Relaxed structures from a DFT study of the aqueous cleavage of the Ge-N bond of GeF3-NH2 (a cluster model of the oxidised surface of a nitride of Ge) by H3PO4; 3 further explicit waters

They can include metastable forms and fragments. Learned potentials proposed many of the starting structures.

The reactants' complex (3 F, 1 Ge, 11 H, 1 N, 7 O and 1 P atoms, singlet), relaxed in B3LYP-D4 in a continuum of water:
24
pbc="F F F"
F 0.045 4.368 0.719
Ge 0.112 2.647 0.463
F 1.804 2.262 0.438
F -0.396 2.503 -1.203
N -0.838 1.579 1.549
O -0.308 -2.976 -0.405
P 0.018 -1.728 0.481
O -1.282 -0.839 0.363
O 1.192 -0.91 -0.178
O 0.393 -2.114 1.863
O 0.564 0.104 -2.531
O 0.65 0.106 3.539
O -0.781 -2.315 -2.861
H -1.693 2.033 1.887
H -0.272 1.232 2.352
H -0.534 -2.762 -1.38
H -1.193 0.076 0.781
H 1 -0.52 -1.086
H 0.139 0.96 -2.34
H 1.296 0.304 -3.136
H 1.592 0.32 3.616
H 0.62 -0.718 2.999
H -1.726 -2.205 -3.051
H -0.402 -1.407 -2.879

The products' complex (3 F, 1 Ge, 11 H, 1 N, 7 O and 1 P atoms, singlet), relaxed in B3LYP-D4 in a continuum of water:
24
pbc="F F F"
F 3.185 0.171 1.171
Ge 2.137 0.329 -0.248
F 3.59 0.093 -1.323
F 1.482 -1.206 -0.854
N -1.179 -2.201 -1.446
O -1.553 -0.21 1.805
P -0.837 0.699 0.737
O -1.21 2.124 1.281
O -1.287 0.447 -0.665
O 0.694 0.507 0.933
O 0.371 3.901 0.253
O 1.778 1.914 -0.998
O -1.262 -2.815 1.375
H -0.289 -2.412 -1.907
H -1.958 -2.534 -2.024
H -1.204 -2.657 -0.514
H -1.456 -1.198 1.658
H -1.249 -1.166 -1.28
H -0.054 4.461 -0.415
H -0.645 2.876 0.887
H 0.945 3.276 -0.254
H 2.431 2.13 -1.684
H -1.979 -3.363 1.735
H -0.45 -3.164 1.778

An intermediate (3 F, 1 Ge, 11 H, 1 N, 7 O and 1 P atoms, singlet), relaxed in B3LYP-D4 in a continuum of water:
24
pbc="F F F"
F 1.071 -0.303 -1.982
Ge 1.345 -0.375 -0.171
F 2.935 -1.186 -0.437
F 1.55 -0.488 1.642
N 2.223 1.405 -0.19
O -2.323 0.637 1.6
P -1.78 0.006 0.273
O -1.881 -1.494 0.237
O -2.648 0.718 -0.819
O -0.311 0.471 0.093
O -1.388 0.386 -3.072
O 0.515 -2.16 -0.122
O -0.51 0.161 3.408
H 1.573 2.146 0.095
H 2.568 1.64 -1.127
H -1.683 0.485 2.377
H 3.025 1.431 0.45
H -2.25 0.595 -1.749
H -0.498 0.122 -2.754
H -1.703 -0.364 -3.6
H 0.667 -2.679 -0.931
H -0.508 -2.059 0.002
H 0.272 -0.035 2.847
H -0.261 0.94 3.931

An intermediate (3 F, 1 Ge, 11 H, 1 N, 7 O and 1 P atoms, singlet), relaxed in B3LYP-D4 in a continuum of water:
24
pbc="F F F"
F 1.116 -0.269 -2.005
Ge 1.369 -0.49 -0.186
F 3.014 -1.211 -0.447
F 1.545 -0.562 1.645
N 2.235 1.316 -0.154
O -2.319 0.594 1.616
P -1.754 0.06 0.276
O -1.867 -1.492 0.232
O -2.651 0.697 -0.815
O -0.296 0.464 0.092
O -1.352 0.484 -3.017
O 0.512 -2.138 -0.183
O -0.499 0.169 3.372
H 1.537 2.064 -0.087
H 2.783 1.476 -1.005
H -1.651 0.453 2.392
H 2.869 1.408 0.646
H -2.219 0.62 -1.751
H -0.458 0.204 -2.716
H -1.665 -0.231 -3.593
H 0.641 -2.598 -1.027
H -0.93 -1.919 0.046
H 0.278 -0.069 2.817
H -0.236 0.97 3.852

An intermediate (3 F, 1 Ge, 11 H, 1 N, 7 O and 1 P atoms, singlet), relaxed in B3LYP-D4 in a continuum of water:
24
pbc="F F F"
F 0.943 -1.447 1.562
Ge 1.545 -1.309 -0.068
F 1.136 -2.777 -0.929
F 3.222 -1.745 0.326
N 1.782 0.309 -0.844
O -1.645 1.431 -0.075
P -1.93 -0.098 0.144
O -1.83 -0.415 1.664
O -0.704 -0.894 -0.525
O -3.216 -0.497 -0.458
O -0.949 -1.322 -3.026
O -0.191 0.943 3.083
O 0.674 2.231 0.84
H 2.741 0.414 -1.188
H 1.124 0.479 -1.607
H -0.768 1.796 0.276
H -1.154 0.111 2.239
H -0.838 -1.067 -1.536
H -1.477 -0.628 -3.454
H -1.429 -2.147 -3.204
H 0.503 0.356 3.42
H 0.249 1.491 2.389
H 1.242 1.641 0.275
H 0.97 3.142 0.692

An intermediate (3 F, 1 Ge, 11 H, 1 N, 7 O and 1 P atoms, singlet), relaxed in B3LYP-D4 in a continuum of water:
24
pbc="F F F"
F -2.699 2.303 -1.234
Ge -1.664 1.298 -0.208
F -1.63 0.041 -1.579
F -1.672 2.594 1.075
N -2.221 0.002 0.985
O 2.253 2.808 0.027
P 1.481 1.431 0.075
O 0.086 1.644 -0.575
O 1.445 0.973 1.49
O 2.266 0.494 -0.905
O 0.597 -2.895 0.36
O 0.67 -1.306 -1.883
O -0.061 -1.058 2.029
H -2.784 0.4 1.741
H -2.756 -0.737 0.523
H 2.367 3.198 -0.858
H 1.699 -0.231 -1.338
H 0.595 -0.295 1.884
H 0.672 -2.418 -0.502
H 1.475 -3.271 0.527
H 0.817 -1.629 -2.786
H -0.206 -0.852 -1.884
H -0.962 -0.678 1.642
H 0.229 -1.815 1.395

An intermediate (3 F, 1 Ge, 11 H, 1 N, 7 O and 1 P atoms, singlet), relaxed in B3LYP-D4 in a continuum of water:
24
pbc="F F F"
F -0.346 -2.6 2.712
Ge 0.206 -1.057 2.04
F -0.831 0.289 2.578
F 1.258 -0.794 3.503
N 1.568 -0.765 0.86
O -0.291 -1.216 -1.782
P -1.463 -1.023 -0.801
O -2.532 -2.057 -1.317
O -2.072 0.388 -0.919
O -1.092 -1.375 0.628
O -1.129 2.17 0.515
O 1.43 1.794 -0.244
O 0.849 0.807 -2.675
H 1.485 -1.308 -0.001
H 2.482 -0.933 1.284
H 0.194 -0.359 -2.183
H -3.304 -2.187 -0.738
H 1.566 0.921 0.224
H -1.672 1.172 -0.302
H -1.135 1.752 1.397
H 2.182 2.357 -0.01
H -0.168 2.181 0.261
H 1.646 0.573 -3.177
H 1.168 1.269 -1.854

An intermediate (3 F, 1 Ge, 11 H, 1 N, 7 O and 1 P atoms, singlet), relaxed in B3LYP-D4 in a continuum of water:
24
pbc="F F F"
F 0.867 2.85 -0.814
Ge 1.435 1.135 -0.641
F 2.486 1.364 -2.042
F 1.938 1.512 1.015
N 2.217 -0.669 -0.393
O -0.176 0.457 -1.051
P -1.476 0.148 -0.201
O -2.56 1.184 -0.636
O -1.165 0.128 1.255
O -2.053 -1.18 -0.783
O -1.737 3.613 -0.402
O 0.681 -1.827 1.728
O -0.667 -3.256 -0.157
H 3.227 -0.618 -0.22
H 2.073 -1.248 -1.228
H 1.772 -1.151 0.417
H -2.288 2.164 -0.516
H 0.014 -1.098 1.76
H -1.857 3.973 0.492
H -0.772 3.469 -0.496
H 0.918 -2.036 2.644
H -0.138 -2.91 0.605
H -1.53 -2.03 -0.541
H -1.208 -3.975 0.205
